* Pd3CuGa2 (space group P4/mmm): MACE-MPA-0 (machine-learned potential) formation enthalpy -0.49 eV/atom
* AgAu3C4N4S4 (space group P1): AM05 (remark: doubtful: it includes the strain energy of another functional's geometry) formation enthalpy 0.38 eV/atom
* trigonal Pt2TaS3Se3 (space group P3m1), neutral Pt vacancy (site 2 of 2), 36-atom cell, from the pure elements: HSE06+D3(BJ) (remark: doubtful: it includes the strain energy of another functional's geometry) energy of formation 3.96 eV
* tetragonal In2LaMg6 (space group P4/mmm), neutral La vacancy, 36-atom cell, from the pure elements: SevenNet-l3i5 (machine-learned potential) energy of formation 2.69 eV
* orthorhombic Sn2Pb3SeTe4 (space group Imm2), (100) surface plane, 6.7 Å film: r2SCAN+rVV10 calculated electronic band gap 0.00 eV
* tetragonal Cd2Pd5Ag (space group I4/mmm): DFT-LDA (remark: doubtful: it includes the strain energy of another functional's geometry) formation energy referenced to the Pm-3m phases of Ag3Cd and Pd3Cd -31.48 meV/atom
* tetragonal B4CO4 (space group I-4), (110) surface plane, 12.1 Å film: HISS ionisation energy 8.58 eV
* triclinic Sc5GeSe5 (space group P-1), neutral Sc self-interstitial, 33-atom cell, from the pure elements: r2SCAN meta-GGA energy of formation -1.45 eV